First-principles data

Mn in Fm-3m, at 10 GPa | MEAM (force field) | enthalpy relative to the P63/mmc phase 3.29 meV atom⁻¹
ZnHg2MgTe4 in I-4 | DFT (r2SCAN) | E_f -0.5 eV atom⁻¹
Ir7Cu in Fm-3m, biaxial ε∥ = -2%, (001) plane | GFN1-xTB (tight binding) | elastic strain energy 9.879 meV atom⁻¹ | mean in-plane stress (negative in compression) -6.047 GPa
W3Ta2 in R-3m, -1.5% uniaxial deformation along [0001] | MACE-MPA-0 (machine-learned potential) | elastic strain energy 3.347 meV atom⁻¹ | applied uniaxial stress (σ > 0 for tension) -4.290 GPa
LiYbTe2 in R-3m | DFT (r2SCAN) | CBM effective mass 0.39 m_0
LaTeSe2O in P4/nmm, biaxial ε∥ = +2.25%, (001) plane | DFT (r2SCAN) | D(E) averaged from about 0.2 eV below to about 0.2 eV above EF 0.173 states/eV per atom | mean in-plane stress (negative in compression) 3.561 GPa
Cu2NiBa in R3m, biaxial ε∥ = +1%, (0001) plane | DFT-LDA | D(E) averaged from about 0.2 eV below to about 0.2 eV above EF 0.559 states/eV per atom | average vF 4.942 10⁵ m/s
COS in R3m, at p = 2 GPa | r²SCAN+D3(BJ) | wavenumber of the lowest-lying optical phonon at the Brillouin zone centre (negative if imaginary) 144.1 1/cm
Al3Cu6Eu2Ba in C2/m | DFT (r2SCAN) | D(E) averaged from about 0.4 eV below to about 0.4 eV above EF 1.244 states/eV per atom | spin polarization near EF 63.75 % | largest atomic spin magnetic moment 6.523 Bohr magnetons
Pb2LaNaO6 in P4/mmm | DFT (PBEsol) | mean atomic volume 15 Å³/atom
ZnCaSSe in P63mc | SCAN | mean atomic volume 27 Å³/atom
NbGaO4 in C2/m, biaxial ε∥ = +1.5%, (001) plane | DFT (r2SCAN) | longest Nb bond length in the first coordination shell 2.292 Å | ε⊥ (normal to the (001) plane) -1.000 %
Ga3ZnIr4 in R-3m | PET-OMat-S (machine-learned potential) | bulk modulus B0 213 GPa
C4H5PO4S in P-1 | r²SCAN+rVV10 | bulk modulus B0 10 GPa
RaSnF6 in R-3 | DFT (PBEsol) | Voigt–Reuss–Hill shear modulus 22.70 GPa | polycrystalline Young's modulus (Hill) 56.11 GPa | c11 69.45 GPa | c12 15.73 GPa | c13 12.70 GPa
PtCoGeSi3 in R3m | DFT (r2SCAN) | D(E) averaged from about 0.2 eV below to about 0.2 eV above EF 0.197 states/eV per atom | Voigt–Reuss–Hill shear modulus 45.61 GPa | polycrystalline Young's modulus (Hill) 125.1 GPa | c11 234.1 GPa | c12 106.8 GPa | c13 145.2 GPa
MoPSb in Cmc21, -1.6% biaxial strain in the (100) plane | DFT (PBEsol) | D(E) averaged from about 0.2 eV below to about 0.2 eV above EF 0.239 states/eV per atom | elastic strain energy 8.661 meV atom⁻¹ | mean in-plane stress (negative in compression) -4.948 GPa
Al5Ni2Sc in Immm, in the unit cell of LaNi2Al5 | DFT (PBEsol) | mean NN distance 2.451 Å | average Sc-site bond length (18 nearest neighbors) 3.355 Å
Cu3Au3P2S8 in P1, in the unit cell of Ag3Cu3P2S8 | hybrid DFT (HSE06) | mean NN distance 2.161 Å | average Au-site bond length (4 nearest neighbors) 2.630 Å
Ba6As3P in Cm | PET-OMAD-S (machine-learned potential) | mean atomic volume 36 Å³/atom
Zn2Si2P3As in C2 | DFT (PBEsol) | calculated band-gap energy 1.1 eV
Pb3Ni2IrLa3 in P-62m, (0001) in-plane biaxial strain of -2.25%, no out-of-plane cell relaxation | r²SCAN-L | D(E) averaged from about 0.2 eV below to about 0.2 eV above EF 0.467 states/eV per atom
GaAgMg2Te3Se in Cm | SevenNet-0 (machine-learned potential) | Voigt–Reuss–Hill shear modulus 12.18 GPa | polycrystalline Young's modulus (Hill) 33.03 GPa | Poisson's ratio νH in the Hill approximation 0.356 | aggregate compressional wave velocity VP 3.450 km/s | S-wave velocity of the polycrystalline material 1.631 km/s | Debye temperature ΘD from the average sound velocity 173.6 K
LaSc3O6 in Imm2 | AM05 | calculated band-gap energy 3.5 eV